First-principles data

Formula  Case  Method  Remark  I_IR per cell (E ⊥ surface) [km/mol]
(2×1)-reconstructed Si(001) with all other surface sites left bare  band of the rock of SiH2 bonded to Ge and Si (mixed with the motion of the slab's own bonds; one mode per cell) at the reacting site before the step SiH2* → SiH* + H* (bridging neighbouring atoms of two dimers in one row (Si and Ge)), slab model with a cell area of 2.4 nm²  rev-vdW-DF2  not checked against measurements  0.6